DFT results

Si-I, C interstitial defect (C_i), most favourable atomic arrangement for each defect charge / HSE06 / Fermi level above EV at which the stable charge state changes between 0 and -1, for a hydrostatic volume change of -1.5%: 0.980 eV / Fermi level above EV at which the stable charge state changes between 0 and -1, for a hydrostatic volume change of +1.5%: 1.014 eV / charge transition level ε(0/-1) relative to the VBM at -2% biaxial strain in the (001) plane, most favorable defect orientation: 0.830 eV / thermodynamic transition level (0/-1) relative to the valence band maximum, uniaxial stress along [110] giving -1% strain, energetically preferred orientation: 0.908 eV / thermodynamic transition level (0/-1) relative to the valence band maximum, uniaxial stress along [110] giving +1% strain, energetically preferred orientation: 0.962 eV
alpha-Al2O3 (space group R-3c), Cd on Al's site, in its lowest form at each charge / HSE06 (remark: the supercell may bias an open shell's anisotropy; not checked against measurements) / Fermi level above EV at which the stable charge state changes between +1 and 0, for a hydrostatic volume change of -1.5%: 0.966 eV / Fermi level above EV at which the stable charge state changes between +1 and 0, for a hydrostatic volume change of +1.5%: 0.945 eV / thermodynamic transition level ε(+1/0) relative to the valence band maximum under -2% biaxial strain in the (001) plane: 0.957 eV / thermodynamic transition level ε(+1/0) relative to the valence band maximum under +2% biaxial strain in the (001) plane: 0.756 eV / thermodynamic transition level (+1/0) relative to the valence band maximum, uniaxial stress along [100] giving -1% strain, energetically preferred orientation: 0.928 eV / thermodynamic transition level (+1/0) relative to the valence band maximum, uniaxial stress along [100] giving +1% strain, energetically preferred orientation: 0.892 eV
baddeleyite (ZrO2), substitutional Pb impurity at the Zr site (Pb_Zr), most favourable atomic arrangement for each defect charge / HSE06 (remark: the supercell may bias an open shell's anisotropy; not checked against measurements) / Fermi level above EV at which the stable charge state changes between +1 and 0, for a hydrostatic volume change of -1.5%: 0.302 eV / Fermi level above EV at which the stable charge state changes between +1 and 0, for a hydrostatic volume change of +1.5%: 0.343 eV / thermodynamic transition level ε(+1/0) relative to the valence band maximum under -2% biaxial strain in the (001) plane: 0.371 eV / thermodynamic transition level ε(+1/0) relative to the valence band maximum under +2% biaxial strain in the (001) plane: 0.343 eV / ε(+1/0) − E_VBM under [100] uniaxial stress at -1% strain: 0.328 eV / ε(+1/0) − E_VBM under [100] uniaxial stress at +1% strain: 0.321 eV
wurtzite AlN, H-N pair (H_i–N_i), most favourable atomic arrangement for each defect charge / HSE06 (remark: not checked against measurements) / Fermi level above EV at which the stable charge state changes between +1 and 0, for a hydrostatic volume change of -1.5%: 1.866 eV / Fermi level above EV at which the stable charge state changes between +1 and 0, for a hydrostatic volume change of +1.5%: 1.907 eV / thermodynamic transition level ε(+1/0) relative to the valence band maximum under -2% biaxial strain in the (001) plane: 1.810 eV / thermodynamic transition level ε(+1/0) relative to the valence band maximum under +2% biaxial strain in the (001) plane: 1.692 eV / thermodynamic transition level (+1/0) relative to the valence band maximum, uniaxial stress along [100] giving -1% strain, energetically preferred orientation: 1.902 eV / thermodynamic transition level (+1/0) relative to the valence band maximum, uniaxial stress along [100] giving +1% strain, energetically preferred orientation: 1.876 eV
beta-Si3N4 (space group P63/m, No. 176), substitutional Os impurity at the Si site (Os_Si), most favourable atomic arrangement for each defect charge / HSE06 (remark: the supercell may bias an open shell's anisotropy; not checked against measurements) / Fermi level above EV at which the stable charge state changes between 0 and -1, for a hydrostatic volume change of -1.5%: 3.457 eV / Fermi level above EV at which the stable charge state changes between 0 and -1, for a hydrostatic volume change of +1.5%: 3.415 eV / thermodynamic transition level ε(0/-1) relative to the valence band maximum under -2% biaxial strain in the (001) plane: 3.558 eV / thermodynamic transition level ε(0/-1) relative to the valence band maximum under +2% biaxial strain in the (001) plane: 3.308 eV / thermodynamic transition level (0/-1) relative to the valence band maximum, uniaxial stress along [100] giving -1% strain, energetically preferred orientation: 3.429 eV / thermodynamic transition level (0/-1) relative to the valence band maximum, uniaxial stress along [100] giving +1% strain, energetically preferred orientation: 3.345 eV
C (space group Fd-3m, No. 227), Sb at a substitutional site (Sb_C), most favourable atomic arrangement for each defect charge / HSE06 / Fermi level above EV at which the stable charge state changes between +1 and 0, for a hydrostatic volume change of -1.5%: 5.211 eV / Fermi level above EV at which the stable charge state changes between +1 and 0, for a hydrostatic volume change of +1.5%: 5.143 eV / charge transition level ε(+1/0) relative to the VBM at -2% biaxial strain in the (001) plane, most favorable defect orientation: 5.000 eV / charge transition level ε(+1/0) relative to the VBM at +2% biaxial strain in the (001) plane, most favorable defect orientation: 4.572 eV / thermodynamic transition level (+1/0) relative to the valence band maximum, uniaxial stress along [110] giving -1% strain, energetically preferred orientation: 5.078 eV
monoclinic HfO2 (space group P21/c, No. 14), F-H pair (F_i–H_i), most favourable atomic arrangement for each defect charge / HSE06 (remark: the supercell may bias an open shell's anisotropy; not checked against measurements) / Fermi level above EV at which the stable charge state changes between +1 and 0, for a hydrostatic volume change of -1.5%: 1.000 eV / Fermi level above EV at which the stable charge state changes between +1 and 0, for a hydrostatic volume change of +1.5%: 0.903 eV / thermodynamic transition level ε(+1/0) relative to the valence band maximum under -2% biaxial strain in the (001) plane: 0.855 eV / thermodynamic transition level ε(+1/0) relative to the valence band maximum under +2% biaxial strain in the (001) plane: 1.041 eV / ε(+1/0) − E_VBM under [100] uniaxial stress at -1% strain: 0.955 eV / ε(+1/0) − E_VBM under [100] uniaxial stress at +1% strain: 0.917 eV
InGaZnO4 (space group P2/m, No. 10), Li-H pair (Li_Zn–H_i), cation-ordered structure, lowest-energy configuration for each charge state / HSE06 (remark: the supercell may bias an open shell's anisotropy; not checked against measurements) / Fermi level above EV at which the stable charge state changes between +1 and 0, for a hydrostatic volume change of -1.5%: 0.134 eV / Fermi level above EV at which the stable charge state changes between +1 and 0, for a hydrostatic volume change of +1.5%: 0.239 eV / thermodynamic transition level ε(+1/0) relative to the valence band maximum under -2% biaxial strain in the (001) plane: 0.234 eV / thermodynamic transition level ε(+1/0) relative to the valence band maximum under +2% biaxial strain in the (001) plane: 0.125 eV / ε(+1/0) − E_VBM under [100] uniaxial stress at -1% strain: 0.196 eV / ε(+1/0) − E_VBM under [100] uniaxial stress at +1% strain: 0.177 eV
HfZrO4 (space group Pc, No. 7), Ga-vacancy pair (Ga_Hf–V_O), ordered alloy, lowest-energy configuration for each charge state / HSE06 (remark: its two charges lie on unlike sites or axes; not checked against measurements) / Fermi level above EV at which the stable charge state changes between +1 and -1, for a hydrostatic volume change of -1.5%: 3.791 eV / Fermi level above EV at which the stable charge state changes between +1 and -1, for a hydrostatic volume change of +1.5%: 3.703 eV / thermodynamic transition level ε(+1/-1) relative to the valence band maximum under -2% biaxial strain in the (001) plane: 3.790 eV / thermodynamic transition level ε(+1/-1) relative to the valence band maximum under +2% biaxial strain in the (001) plane: 3.687 eV / ε(+1/-1) − E_VBM under [100] uniaxial stress at -1% strain: 3.754 eV / ε(+1/-1) − E_VBM under [100] uniaxial stress at +1% strain: 3.744 eV
α-quartz SiO2, substitutional Tc impurity at the Si site (Tc_Si), most favourable atomic arrangement for each defect charge / HSE06 (remark: the spin is unsure; the supercell may bias an open shell's anisotropy; not checked against measurements) / Fermi level above EV at which the stable charge state changes between +1 and 0, for a hydrostatic volume change of -1.5%: 3.406 eV / Fermi level above EV at which the stable charge state changes between +1 and 0, for a hydrostatic volume change of +1.5%: 3.353 eV / thermodynamic transition level ε(+1/0) relative to the valence band maximum under -2% biaxial strain in the (001) plane: 3.412 eV / thermodynamic transition level ε(+1/0) relative to the valence band maximum under +2% biaxial strain in the (001) plane: 3.340 eV / thermodynamic transition level (+1/0) relative to the valence band maximum, uniaxial stress along [100] giving -1% strain, energetically preferred orientation: 3.397 eV / thermodynamic transition level (+1/0) relative to the valence band maximum, uniaxial stress along [100] giving +1% strain, energetically preferred orientation: 3.367 eV
3C-SiC (space group F-43m, No. 216), vacancy on the C sublattice (V_C), most favourable atomic arrangement for each defect charge / HSE06 (remark: not checked against measurements) / Fermi level above EV at which the stable charge state changes between +2 and +1, for a hydrostatic volume change of -1.5%: 1.713 eV / Fermi level above EV at which the stable charge state changes between +2 and +1, for a hydrostatic volume change of +1.5%: 1.754 eV / charge transition level ε(+2/+1) relative to the VBM at -2% biaxial strain in the (001) plane, most favorable defect orientation: 1.343 eV / charge transition level ε(+2/+1) relative to the VBM at +2% biaxial strain in the (001) plane, most favorable defect orientation: 1.513 eV / thermodynamic transition level (+2/+1) relative to the valence band maximum, uniaxial stress along [110] giving -1% strain, energetically preferred orientation: 1.587 eV / thermodynamic transition level (+2/+1) relative to the valence band maximum, uniaxial stress along [110] giving +1% strain, energetically preferred orientation: 1.667 eV